We ran LAK on r2SCAN geometries on an O atom (bonded to 1 Ga and 3 Zn at 1.85 to 2.12 Å) in InGaZnO4 quenched into the amorphous state at 3 K ps⁻¹ (quenched, defect-free, sample ID 5) (remark: such values missed their lab check; a learned potential made the glass) and found that its ¹⁷O QCC (C_Q) is -3.18 MHz.